Computed values

Q: What does hybrid DFT (HSE06) give for K2TlPaF8 (space group I-4m2)?
A: The calculated band-gap energy is 4.50 eV.

Q: What does hybrid DFT (HSE06) give for InNb4Te8 (space group Imm2)?
A: The calculated band-gap energy is 0.62 eV.

Task: estimate the hybrid DFT (HSE06) result for C19H13ClN2 (space group P-1).
Answer: calculated band-gap energy 3.37 eV

Q: What does hybrid DFT (HSE06) give for Zr(BH4)4 (space group P-43m)?
A: The calculated band-gap energy is 6.26 eV.

Task: estimate the hybrid DFT (HSE06) result for RbTl2MoF6 (space group P21/c).
Answer: calculated band-gap energy 3.06 eV

Q: What does DFT (r2SCAN) give for ZrTiCo (space group Imma)?
A: The calculated band-gap energy is 0.00 eV.

Q: What does hybrid DFT (HSE06) give for BaNbSbO6 (space group P-31c)?
A: The calculated band-gap energy is 4.21 eV.

Q: What does hybrid DFT (HSE06) give for Sc5NS4 (space group I4/m)?
A: The calculated band-gap energy is 0.00 eV.